Computed values

compound; system; method; remark; result
MoI3 adsorbed on Si-terminated Mo3Si(110) precovered with 17.7 Si per nm²; 1.35 nm² cell; rev-vdW-DF2; "this method missed its lab check on clean surfaces; the surface itself rearranges; the search may have missed a lower arrangement of the layer"; "adsorption energy E_ads (negative = bound) -4.99 eV; E_ads − E_ads(clean surface), positive if weaker 0.33 eV"
Ru(dmbd)(CO)3 adsorbed on Al/Ru-terminated RuAl(110); dmbd: 2,3-dimethylbutadiene; rev-vdW-DF2; "this method missed its lab check; some starts fell apart, so it may be short-lived"; "adsorption energy E_ads (negative = bound) -3.04 eV; formation energy w.r.t. Ru(s) + CH4(g) + H2O(g) + H2(g) 8.16 eV"
SiHMe3 adsorbed on bare GaAs(110); coverage 0.74 per nm², intact; RPBE-D3//r2SCAN+rVV10; the same calculation in r2SCAN+rVV10 missed its lab check; adsorption energy (negative if bound) -0.56 eV
SiH2I2 on the Si-terminated TiSi2(111) slab (Strukturbericht C54, initial Cl adatom density 10.3 per nm²); slab cell with a surface area of 1.36 nm²; RPBE//rev-vdW-DF2; "the same calculation in rev-vdW-DF2 missed its lab check on clean surfaces; the surface itself rearranges; the layer rearranges into a lower form than its reference; the layer has a lower arrangement that the search missed; may include a further rebuilding of the surface"; adsorption energy E_ads (negative = bound) 0.31 eV